Relaxed structures from a DFT study of the N vacancy at the perfect screw dislocation in BN (F-43m)

They can include metastable forms and reference structures, such as a clean host or a free molecule. Learned potentials proposed many of the starting structures, and made any amorphous part.

The defect in the perfect supercell (B288N287, charge -1), relaxed in r2SCAN:
575
Lattice="13.2641 -12.5055 0 13.2641 12.5055 0 0 0 10.2107" pbc="T T T"
N 14.732 -8.861 0
B 16.204 -8.341 0.004
N 16.2 -6.782 0.009
B 13.261 -6.252 0.002
B 17.672 -6.264 0.014
N 13.26 -4.689 0.004
N 17.655 -4.711 0.025
B 10.315 -4.165 0.001
B 14.736 -4.169 0.007
B 19.114 -4.201 0.031
N 19.127 -2.653 0.034
N 10.316 -2.602 0.002
N 14.739 -2.607 0.006
B 7.367 -2.081 0
B 11.792 -2.082 0.004
B 16.221 -2.09 0.006
N 7.368 -0.519 0.002
N 11.792 -0.519 0.004
N 16.219 -0.526 0.003
B 8.842 0.004 0.004
B 13.268 0.001 0.004
N 4.418 1.562 0.001
N 8.842 1.565 0.005
N 13.266 1.564 0.003
B 5.892 2.085 0.005
B 10.316 2.089 0.005
B 14.742 2.083 0.001
N 5.89 3.643 0.009
N 14.739 3.647 0
N 10.315 3.65 0.007
B 7.365 4.169 0.013
B 11.788 4.174 0.004
N 7.361 5.721 0.02
N 11.786 5.735 0.002
B 8.834 6.252 0.022
N 8.826 7.788 0.061
B 22.819 -2.103 1.237
B 19.919 -0.053 1.238
B 12.52 -10.424 1.268
N 12.523 -8.858 1.272
N 16.943 -8.862 1.281
B 9.577 -8.338 1.268
B 13.995 -8.339 1.276
N 9.577 -6.771 1.272
N 13.994 -6.775 1.28
N 18.413 -6.784 1.291
B 6.631 -6.252 1.271
B 11.05 -6.251 1.275
B 15.468 -6.256 1.284
N 6.63 -4.687 1.273
N 11.051 -4.687 1.277
N 15.464 -4.694 1.289
N 19.882 -4.712 1.31
B 8.104 -4.166 1.275
B 12.526 -4.167 1.28
B 16.936 -4.177 1.294
B 21.374 -4.2 1.332
N 21.362 -2.652 1.315
N 3.681 -2.605 1.27
N 8.104 -2.602 1.276
N 12.527 -2.604 1.281
N 16.941 -2.614 1.292
B 5.154 -2.083 1.273
B 9.579 -2.081 1.278
B 14.004 -2.085 1.282
B 18.422 -2.102 1.287
N 0.729 -0.523 1.265
N 5.155 -0.521 1.275
N 9.58 -0.519 1.28
N 14.004 -0.521 1.281
N 18.431 -0.538 1.271
N 22.837 -0.532 1.252
B 2.203 -0.002 1.27
B 6.63 0.002 1.278
B 11.055 0.003 1.281
B 15.483 -0.004 1.278
B 24.304 -0.008 1.256
N 19.905 1.542 1.256
N 2.206 1.561 1.273
N 6.63 1.562 1.281
N 11.054 1.565 1.282
N 15.479 1.561 1.277
N 24.313 1.562 1.264
B 3.679 2.083 1.277
B 8.105 2.086 1.283
B 12.529 2.086 1.28
B 16.956 2.078 1.272
B 21.371 2.073 1.258
N 8.104 3.644 1.287
N 12.527 3.648 1.279
N 16.951 3.644 1.272
N 21.369 3.646 1.266
B 5.153 4.165 1.285
B 9.579 4.169 1.288
B 14.001 4.169 1.276
B 18.425 4.164 1.269
N 9.578 5.722 1.294
N 14 5.732 1.274
N 18.422 5.731 1.271
B 6.625 6.244 1.297
B 11.047 6.257 1.279
B 15.472 6.252 1.272
N 11.044 7.818 1.274
N 15.472 7.816 1.27
B 12.511 8.339 1.267
B 16.944 8.337 1.271
N 12.504 9.899 1.253
B 13.983 10.42 1.26
N 13.26 -10.942 2.545
B 14.733 -10.422 2.549
N 10.314 -8.856 2.545
B 11.786 -8.337 2.548
N 7.368 -6.772 2.546
B 8.841 -6.251 2.548
B 5.892 -4.167 2.549
N 5.893 -2.604 2.55
N 23.577 -2.611 2.531
B 2.941 -2.085 2.544
N 2.944 -0.522 2.547
N 20.638 -0.535 2.536
N 25.05 -0.522 2.535
B 17.698 -0.01 2.549
B 22.107 -0.01 2.528
B 26.521 -0.002 2.54
N 17.692 1.557 2.547
N 22.107 1.561 2.537
B 19.168 2.07 2.537
B 23.577 2.081 2.539
N 19.162 3.642 2.542
B 16.214 4.166 2.549
B 20.634 4.166 2.542
N 16.211 5.731 2.548
B 17.684 6.252 2.547
N 13.261 7.816 2.546
N 17.683 7.816 2.547
B 14.732 8.337 2.545
N 14.732 9.9 2.54
B 11.78 10.417 2.531
N 14.733 -8.859 2.553
B 16.207 -8.338 2.557
N 11.787 -6.772 2.552
N 16.206 -6.777 2.561
B 13.26 -6.252 2.555
B 17.681 -6.256 2.566
N 8.841 -4.686 2.551
N 13.26 -4.689 2.558
N 17.678 -4.696 2.571
B 10.315 -4.165 2.553
B 14.735 -4.17 2.562
B 19.156 -4.178 2.575
N 10.316 -2.602 2.555
N 14.737 -2.606 2.562
N 19.156 -2.616 2.57
B 7.367 -2.082 2.552
B 11.792 -2.082 2.557
B 16.215 -2.089 2.563
B 20.635 -2.101 2.555
N 7.368 -0.519 2.554
N 11.792 -0.519 2.558
N 16.217 -0.525 2.556
B 4.417 0 2.551
B 8.843 0.003 2.557
B 13.269 0.001 2.557
N 4.418 1.562 2.554
N 8.842 1.564 2.559
N 13.267 1.564 2.556
B 5.893 2.085 2.557
B 10.317 2.087 2.56
B 14.743 2.082 2.554
N 5.892 3.644 2.562
N 10.317 3.646 2.563
N 14.74 3.646 2.553
B 7.367 4.167 2.565
B 11.79 4.171 2.557
N 7.367 5.723 2.572
N 11.79 5.732 2.556
B 8.844 6.244 2.575
B 13.261 6.254 2.551
N 8.845 7.795 2.59
B 10.314 8.334 2.553
B 12.525 -10.421 3.82
N 12.525 -8.855 3.825
N 16.946 -8.858 3.833
B 9.578 -8.335 3.821
B 13.998 -8.336 3.829
N 9.578 -6.769 3.824
N 13.998 -6.772 3.832
N 18.42 -6.776 3.842
B 6.631 -6.251 3.823
B 15.473 -6.252 3.837
B 11.051 -6.25 3.828
N 6.63 -4.687 3.825
N 11.051 -4.686 3.83
N 15.473 -4.69 3.84
B 8.104 -4.165 3.827
B 12.527 -4.166 3.834
B 16.951 -4.17 3.845
N 3.682 -2.605 3.822
N 8.104 -2.602 3.829
N 12.528 -2.603 3.835
N 16.952 -2.608 3.843
N 21.375 -2.609 3.829
B 5.155 -2.083 3.825
B 9.579 -2.081 3.831
B 14.006 -2.084 3.838
B 18.431 -2.09 3.844
B 22.847 -2.087 3.804
N 0.737 -0.52 3.818
N 5.156 -0.52 3.828
N 9.58 -0.518 3.833
N 14.005 -0.521 3.835
N 18.43 -0.525 3.829
N 22.847 -0.52 3.806
B 2.207 0 3.822
B 6.63 0.002 3.831
B 11.055 0.003 3.835
B 15.484 -0.003 3.833
B 19.905 -0.006 3.815
B 24.317 -0.001 3.811
N 2.209 1.564 3.826
N 6.631 1.564 3.834
N 11.055 1.565 3.836
N 15.48 1.561 3.83
N 19.9 1.562 3.815
N 24.318 1.566 3.816
B 3.682 2.085 3.83
B 8.105 2.087 3.837
B 12.53 2.086 3.834
B 16.956 2.079 3.826
B 21.372 2.083 3.813
N 8.105 3.647 3.841
N 12.528 3.649 3.834
N 16.951 3.645 3.825
N 21.37 3.651 3.818
B 5.157 4.17 3.838
B 9.58 4.171 3.842
B 14.002 4.169 3.83
B 18.425 4.165 3.821
N 9.581 5.727 3.847
N 14.001 5.732 3.828
N 18.422 5.732 3.822
B 6.633 6.253 3.848
B 11.053 6.254 3.835
B 15.473 6.252 3.825
N 11.056 7.813 3.829
N 15.473 7.816 3.823
B 12.525 8.337 3.822
B 16.945 8.337 3.823
N 12.531 9.9 3.811
B 13.998 10.421 3.815
N 19.896 -4.694 3.852
B 21.374 -4.171 3.854
N 13.265 -10.938 5.097
B 14.736 -10.419 5.102
N 10.317 -8.851 5.097
N 14.737 -8.855 5.105
B 11.789 -8.333 5.101
B 16.211 -8.334 5.11
N 7.368 -6.768 5.098
N 11.789 -6.769 5.104
N 16.211 -6.772 5.113
B 8.841 -6.248 5.101
B 13.263 -6.25 5.108
B 17.688 -6.249 5.119
N 8.841 -4.685 5.103
N 13.264 -4.686 5.11
N 17.689 -4.689 5.122
B 5.892 -4.167 5.101
B 10.315 -4.165 5.106
B 14.742 -4.167 5.115
B 19.169 -4.165 5.13
N 5.893 -2.603 5.103
N 10.316 -2.602 5.108
N 14.745 -2.605 5.116
N 19.175 -2.605 5.122
N 23.6 -2.601 5.068
B 2.945 -2.084 5.099
B 7.367 -2.081 5.105
B 11.792 -2.081 5.11
B 16.229 -2.086 5.121
B 20.649 -2.081 5.103
N 2.947 -0.52 5.1
N 7.368 -0.519 5.107
N 11.792 -0.518 5.111
N 16.221 -0.523 5.112
N 20.642 -0.514 5.088
N 25.061 -0.516 5.086
B 0 0.002 5.093
B 4.419 0.002 5.104
B 8.843 0.004 5.11
B 13.269 0.001 5.111
B 17.7 -0.007 5.11
B 22.114 0.006 5.083
N 4.42 1.565 5.106
N 8.843 1.566 5.113
N 13.267 1.564 5.11
N 17.692 1.561 5.103
N 22.11 1.573 5.087
B 5.894 2.088 5.11
B 10.317 2.09 5.114
B 14.743 2.083 5.108
B 19.165 2.084 5.096
B 23.582 2.09 5.092
N 5.894 3.649 5.114
N 14.74 3.647 5.106
N 10.316 3.653 5.118
N 19.161 3.65 5.096
B 7.369 4.175 5.118
B 11.79 4.173 5.112
B 16.214 4.166 5.103
B 20.633 4.173 5.095
N 7.369 5.735 5.123
N 11.789 5.734 5.111
N 16.212 5.731 5.102
B 8.843 6.263 5.126
B 13.262 6.255 5.106
B 17.685 6.252 5.1
N 8.847 7.82 5.126
N 13.263 7.816 5.101
N 17.684 7.817 5.1
B 10.319 8.34 5.104
B 14.735 8.337 5.1
N 14.739 9.901 5.095
B 11.799 10.423 5.083
N 21.412 -2.583 6.343
B 22.874 -2.078 6.326
N 22.859 -0.5 6.348
B 12.528 -10.416 6.373
N 12.528 -8.851 6.377
N 16.947 -8.856 6.386
B 9.58 -8.329 6.373
B 14 -8.333 6.381
N 9.579 -6.766 6.377
N 14 -6.77 6.384
N 18.423 -6.77 6.395
B 6.631 -6.25 6.377
B 11.053 -6.247 6.38
B 15.476 -6.249 6.389
B 19.9 -6.238 6.402
N 6.63 -4.686 6.378
N 11.052 -4.684 6.382
N 15.477 -4.687 6.391
N 19.904 -4.68 6.407
B 8.104 -4.165 6.38
B 12.528 -4.165 6.385
B 16.961 -4.166 6.4
B 21.38 -4.14 6.42
N 3.682 -2.604 6.377
N 8.104 -2.602 6.382
N 12.529 -2.602 6.387
N 16.973 -2.606 6.402
B 5.155 -2.082 6.379
B 9.579 -2.08 6.384
B 14.008 -2.083 6.389
B 18.481 -2.088 6.421
N 0.739 -0.518 6.371
N 5.157 -0.519 6.381
N 9.58 -0.518 6.386
N 14.006 -0.52 6.387
N 18.442 -0.522 6.388
B 2.208 0.002 6.376
B 6.631 0.004 6.384
B 11.055 0.004 6.387
B 15.485 -0.003 6.388
B 19.913 0.007 6.371
B 24.323 0.009 6.361
N 2.21 1.566 6.379
N 6.631 1.566 6.386
N 11.054 1.567 6.388
N 15.48 1.562 6.384
N 19.902 1.575 6.367
N 24.323 1.575 6.367
B 3.683 2.087 6.383
B 8.105 2.091 6.389
B 12.53 2.087 6.387
B 16.957 2.08 6.381
B 21.373 2.099 6.364
N 12.528 3.65 6.387
N 16.952 3.646 6.379
N 8.105 3.654 6.394
N 21.371 3.66 6.369
B 5.159 4.174 6.391
B 9.576 4.185 6.398
B 14.002 4.17 6.383
B 18.425 4.167 6.376
N 14 5.732 6.382
N 18.422 5.733 6.377
N 9.573 5.752 6.405
B 11.046 6.266 6.391
B 15.473 6.253 6.379
N 11.048 7.824 6.384
N 15.473 7.816 6.377
B 12.52 8.342 6.378
B 16.945 8.338 6.377
N 12.535 9.905 6.364
B 14 10.422 6.37
B 13.261 -12.502 7.646
N 13.265 -10.937 7.65
N 10.32 -8.844 7.649
N 23.6 -2.581 7.597
N 20.667 -0.474 7.624
N 25.061 -0.51 7.638
B 22.122 0.054 7.627
N 22.117 1.599 7.633
B 23.586 2.101 7.644
B 11.788 10.429 7.636
B 14.735 -10.419 7.654
N 14.736 -8.855 7.658
B 11.791 -8.329 7.653
B 16.21 -8.335 7.662
N 7.368 -6.769 7.653
N 11.79 -6.767 7.656
N 16.209 -6.772 7.665
B 8.841 -6.248 7.654
B 13.263 -6.249 7.66
B 17.687 -6.248 7.672
N 8.841 -4.685 7.656
N 13.263 -4.686 7.662
N 17.69 -4.687 7.676
B 5.893 -4.167 7.655
B 10.316 -4.164 7.659
B 14.74 -4.167 7.665
B 19.185 -4.151 7.696
N 5.893 -2.603 7.656
N 10.316 -2.602 7.66
N 14.743 -2.605 7.665
N 19.24 -2.607 7.71
B 2.942 -2.084 7.653
B 7.367 -2.081 7.658
B 11.792 -2.081 7.662
B 16.229 -2.089 7.67
B 20.94 -1.992 7.685
N 2.945 -0.52 7.654
N 7.368 -0.518 7.66
N 11.792 -0.518 7.663
N 16.222 -0.524 7.663
B 4.418 0.002 7.657
B 8.843 0.005 7.662
B 13.269 0.001 7.663
B 17.705 -0.01 7.663
N 4.42 1.565 7.659
N 8.842 1.567 7.664
N 13.267 1.564 7.662
N 17.694 1.56 7.657
B 5.894 2.089 7.663
B 10.316 2.091 7.665
B 14.743 2.083 7.66
B 19.169 2.079 7.652
N 14.74 3.647 7.659
N 19.162 3.649 7.652
N 5.894 3.65 7.666
N 10.315 3.654 7.667
B 7.369 4.181 7.67
B 11.788 4.176 7.664
B 16.214 4.167 7.656
B 20.634 4.172 7.651
N 7.364 5.743 7.678
N 11.787 5.737 7.663
N 16.212 5.731 7.655
B 8.825 6.308 7.697
B 13.259 6.257 7.658
B 17.685 6.253 7.654
N 13.259 7.818 7.655
N 17.684 7.817 7.654
N 8.816 7.891 7.713
B 14.731 8.338 7.654
B 10.287 8.367 7.666
N 14.734 9.901 7.651
B 22.675 -1.992 8.683
B 12.525 -10.416 8.926
N 12.527 -8.852 8.93
N 16.943 -8.861 8.939
B 9.579 -8.332 8.928
B 13.998 -8.335 8.934
N 9.578 -6.768 8.931
N 13.997 -6.772 8.937
N 18.411 -6.784 8.949
B 6.631 -6.251 8.93
B 15.471 -6.253 8.94
B 11.052 -6.249 8.933
N 6.63 -4.687 8.931
N 11.052 -4.685 8.935
N 15.47 -4.691 8.943
B 8.104 -4.165 8.933
B 12.527 -4.166 8.938
B 16.948 -4.172 8.946
N 3.681 -2.605 8.93
N 8.105 -2.602 8.934
N 12.528 -2.603 8.938
N 16.958 -2.612 8.944
B 5.154 -2.083 8.932
B 9.579 -2.081 8.936
B 14.006 -2.084 8.94
B 18.463 -2.104 8.946
N 0.732 -0.521 8.925
N 5.156 -0.52 8.933
N 9.58 -0.518 8.938
N 14.005 -0.521 8.939
N 18.441 -0.533 8.935
N 22.855 -0.472 8.884
B 2.204 -0.001 8.929
B 6.63 0.003 8.936
B 11.055 0.004 8.939
B 15.484 -0.004 8.938
B 19.929 -0.03 8.924
B 24.314 0.01 8.912
N 2.207 1.562 8.932
N 6.63 1.565 8.938
N 11.054 1.566 8.94
N 15.48 1.561 8.936
N 19.906 1.558 8.925
N 24.322 1.577 8.919
B 3.68 2.084 8.935
B 8.105 2.09 8.941
B 12.529 2.087 8.938
B 16.957 2.079 8.933
B 21.373 2.087 8.922
N 12.527 3.65 8.938
N 16.952 3.645 8.931
N 8.104 3.651 8.944
N 21.371 3.654 8.926
B 5.152 4.168 8.943
B 9.575 4.181 8.943
B 14.001 4.17 8.935
B 18.425 4.166 8.93
N 13.999 5.733 8.933
N 18.422 5.732 8.93
B 11.042 6.267 8.939
B 15.472 6.253 8.931
N 11.038 7.827 8.934
N 15.471 7.816 8.93
B 12.509 8.342 8.929
B 16.944 8.337 8.93
N 12.512 9.903 8.918
B 13.987 10.421 8.926
B 19.886 -6.254 8.957
N 19.854 -4.718 8.985
N 9.572 5.744 8.95
B 21.226 -4.041 9.186
N 13.259 -10.943 10.203
B 14.731 -10.424 10.207
N 10.314 -8.855 10.203
B 11.787 -8.336 10.206
N 7.368 -6.771 10.206
N 11.787 -6.771 10.21
B 8.841 -6.25 10.207
N 8.841 -4.686 10.209
B 5.892 -4.167 10.207
N 5.893 -2.603 10.208
N 23.5 -2.605 10.156
B 20.649 -2.405 10.183
B 2.94 -2.085 10.205
N 20.661 -0.595 10.159
N 2.943 -0.522 10.206
N 25.041 -0.521 10.19
B 4.417 0 10.209
B 17.702 -0.013 10.206
B 22.098 -0.03 10.173
B 26.515 -0.005 10.199
N 17.692 1.556 10.207
N 22.106 1.56 10.193
B 19.17 2.072 10.2
B 23.576 2.081 10.197
N 19.162 3.645 10.204
B 16.214 4.166 10.208
B 20.634 4.168 10.203
N 16.211 5.731 10.207
B 13.258 6.256 10.209
B 17.684 6.252 10.206
N 13.257 7.817 10.204
N 17.683 7.816 10.206
B 14.729 8.337 10.204
B 10.277 8.354 10.202
N 14.73 9.9 10.201
B 11.731 10.419 10.171
